First-principles data

DFT (PBE) run on C15 YIr2 (Fd-3m, #227), neutral iridium-on-yttrium antisite defect, yttrium-rich, 24 atoms/cell (remark: doubtful: it includes the strain energy of another functional's geometry) finished: formation energy = 4.56 eV
HSE06 hybrid DFT run on 4H-Ge (P63/mmc), (0001) surface, 19.7 Å film, hydrogen-capped finished: E_vac − E_VBM = 4.60 eV
PBE+D3(BJ) run on BiSbTe3 (R3m) (remark: doubtful: the gap is so narrow that the bands may be crossed or inverted) finished: calculated band gap = 0.08 eV
r2SCAN meta-GGA run on rhombohedral ordered Mg0.5Zn0.5O(11-20) surface (R3m, #160), film thickness 8.0 Å (remark: doubtful: it includes the strain energy of another functional's geometry) finished: surface energy σ = 1.39 J/m^2